Sn2AuSb2 (space group Aea2), +1% biaxial strain parallel to (001)
functional: PBEsol
theoretical band gap: 0.0 eV

Mo2SbS2 (space group P2_1/m), -1% axial strain in the [001] direction
functional: PBE
longest distance from Mo to its first shell of neighbours: 2.894 Å
mean transverse strain: 0.245 %

Mg2Si (space group Fm-3m)
functional: r2SCAN
melting point: 1405 K
experiment: melting point = 1358 K (antifluorite)

HfTiCrN3 (space group I4mm)
functional: PBE
net magnetic moment: 0.3 μB per atom

NiPtTi2Ge2 (space group P-4m2)
functional: SevenNet-l3i5+D3(BJ) (machine-learned potential)
volume: 16 Å³ per atom

MoNb (space group Cmmm), -3% biaxial strain parallel to (001)
functional: LDA
remark: doubtful: differences from other cells or methods may come from unequal k-meshes, smearings or other settings
lowest optical phonon at the zone centre (negative if imaginary): 177.7 cm⁻¹

CoIr2Ru (space group C2/m)
functional: BLYP
theoretical band gap: 0.0 eV

SnZrSr2O6 (space group Pmm2)
functional: rigid-ion Morse (force field)
remark: doubtful
lowest optical phonon at the zone centre (negative if imaginary): 81.06 cm⁻¹

Ti2FeMnO6 (space group R3)
functional: MACE-MPA-0 (machine-learned potential)
remark: not the ground state
volume: 11 Å³ per atom

SnPBr (space group P3m1), at a pressure of 2 GPa
functional: rVV10
remark: without LO-TO splitting
highest zone-center phonon frequency: 300 cm⁻¹

ordered In0.5Ga0.5Se (space group R3m), -1.6% biaxial strain parallel to (0001)
functional: PBE+D3(BJ)
energy relative to the unstrained cell: 4.126 meV/atom
mean in-plane stress, positive in tension: -1.530 GPa

Sn2NiCo (space group Pmm2)
functional: rVV10
density of states within about 0.2 eV of the Fermi level: 0.577 states/eV per atom
mean Fermi velocity: 3.059 10⁵ m/s
spin polarisation near the Fermi level: -49.72 %
largest spin moment on one atom: 0.478 μB

beta-pyrochlore Os2RbO6, -1.5% biaxial strain parallel to (001)
functional: PBEsol
density: 7.276 g/cm³
mean distance to the nearest neighbour: 2.034 Å
shortest distance from O to its first shell of neighbours: 1.896 Å
longest distance from O to its first shell of neighbours: 1.910 Å
strain normal to the (001) plane: 1.226 %

GaCa4LiAs4 (space group Cm), +2.4% axial strain in the [001] direction
functional: PBE
remark: without LO-TO splitting
highest zone-center phonon frequency: 461 cm⁻¹

BaCl2 (space group P-62m), -3% axial strain in the [0001] direction
functional: PBE0@PBE
theoretical band gap: 6.4 eV

TaNbN2 (space group Imm2), on the lattice of TaWN2
functional: AM05
density of states within about 0.2 eV of the Fermi level: 0.077 states/eV per atom